{"compound": "K₂ThAu₂Te₄", "space_group": "C2/m, #12", "method": "DFT (PBEsol)", "remark": "doubtful", "unit-cell edge length a [Å]": 17.84}
{"compound": "ScAgSe₂", "space_group": "P4̄2₁m, #113", "method": "TM", "formation energy per atom [eV atom⁻¹]": -1.1}
{"compound": "Ag₂Zn", "space_group": "I4/mmm, #139", "method": "MACE-MPA-0 (machine-learned potential)", "lowest optical-branch frequency at the BZ center (negative for an imaginary mode) [cm^-1]": 89.15}
{"compound": "FrRb₂Ag₃Bi₂", "space_group": "R3̄m, #166", "method": "DFT (PBEsol)", "volume per atom [Å³ per atom]": 35}
{"compound": "P₂S₂Se", "space_group": "Immm, #71", "method": "DFT (PBEsol)", "ρ [g cm⁻³]": 3.786, "average nearest-neighbor distance ⟨dNN⟩ [Å]": 2.403, "unit-cell edge length a [Å]": 3.455, "b-axis length [Å]": 4.866, "c-axis lattice parameter [Å]": 10.70, "average of the 6 shortest interatomic distances from the P site [Å]": 2.450}
{"compound": "Li₂LaRhO₄", "space_group": "P2/m, #10", "method": "optB88-vdW", "formation energy per atom [eV atom⁻¹]": -2.2}
{"compound": "TaTi₃C₄", "space_group": "Cmmm, #65", "method": "DFT (PBEsol)", "formation energy per atom [eV atom⁻¹]": -0.9}
{"compound": "ZrZnAg", "space_group": "P4/nmm, #129", "method": "SCAN+rVV10", "formation energy per atom [eV atom⁻¹]": -0.1}
{"compound": "ScV₅", "space_group": "Cmmm, #65", "method": "PET-OMAD-S (machine-learned potential)", "volume per atom [Å³ per atom]": 14}
{"compound": "Ag₄Zn₂InGa", "space_group": "Cmmm, #65", "system": "uniaxial strain ε = +1.5% along [001]", "method": "PBEsol+D3(BJ)", "density of states within about 0.2 eV of the Fermi energy [states/eV per atom]": 0.255, "energy difference ΔE with respect to the unstrained lattice [meV per atom]": 0.657, "uniaxial stress (tension positive) [GPa]": 0.913}
{"compound": "MoSeTe", "space_group": "R3m, #160", "method": "vdW-DF-cx", "bulk modulus B [GPa]": 48}
{"compound": "Pd₃Ag", "space_group": "Cmmm, #65", "method": "hybrid DFT (HSE06)", "volume per atom [Å³ per atom]": 16}